Crystal & Symmetry & System & Functional & Result \\
\hline
MgYScAl & F-43m & neutral Al-on-Y antisite, 32-atom cell & DFT-PBEsol & density of states within about 0.4 eV of the Fermi energy 0.689 states/eV per atom \\
CaPd2GeSi & P4/nmm & - & DFT-HSE06 & density of states within about 0.4 eV of the Fermi energy 0.413 states/eV per atom \\
Hf5ZnSb3 & P63/mcm & In substitutional on Sb (InSb), 16.7% In substitution & r2SCAN+SOC & density of states within about 0.4 eV of the Fermi energy 0.475 states/eV per atom \\
Sr2ZrTaO6 & P-1 & - & DFT-r2SCAN & density of states within about 0.4 eV of the Fermi energy 0.222 states/eV per atom \\
In5GaS8 & I-4 & neutral In interstitial (In(i)), 28-atom supercell & MVS & density of states within about 0.4 eV of the Fermi energy 0.222 states/eV per atom \\
Al4HfZr2C6 & R3m & In substitutional on Al (InAl) (site 2 of 4), 1 out of 16 & r2SCAN+SOC & density of states within about 0.4 eV of the Fermi energy 0.132 states/eV per atom \\
D03 Fe3Ga & Fm-3m & Ni substituting for Ga, 1 in 8 & AM05 & density of states within about 0.4 eV of the Fermi energy 0.982 states/eV per atom; DOS spin polarization near EF -44.84 %; net μ_spin per cell 54.45 Bohr magnetons; maximum local spin moment 2.493 Bohr magnetons \\
rock-salt ScSe & Fm-3m & Li substituting for Sc, 1 in 16 & DFT-HSE06 & density of states within about 0.4 eV of the Fermi energy 0.431 states/eV per atom \\
TiNbCo5Al & Pmm2 & neutral Al-on-Nb antisite (AlNb), 32-atom supercell & N12 & density of states within about 0.4 eV of the Fermi energy 0.945 states/eV per atom; DOS spin polarization near EF -13.59 %; net μ_spin per cell 2.55 Bohr magnetons; maximum local spin moment 0.438 Bohr magnetons \\
SrPd2Bi2 & P-1 & - & r2SCAN-L & density of states within about 0.4 eV of the Fermi energy 0.474 states/eV per atom \\
Ru4Pd4SbAs3 & P-43m & - & DFT-PBEsol & density of states within about 0.4 eV of the Fermi energy 0.553 states/eV per atom; Hill shear modulus 64.23 GPa; Young's modulus E in the Hill approximation 173.2 GPa; ω_max(Γ) of the simulation cell 265.6 1/cm; E_mix (ref. RuPdSb and RuPdAs, both F-43m) 11.76 meV atom⁻¹; Poisson's ratio (Hill) 0.349 \\
TaS2 & R-3m & Br substitutional on S (BrS) (site 2 of 2), 1 out of 16 & DFT-r2SCAN & density of states within about 0.4 eV of the Fermi energy 0.458 states/eV per atom \\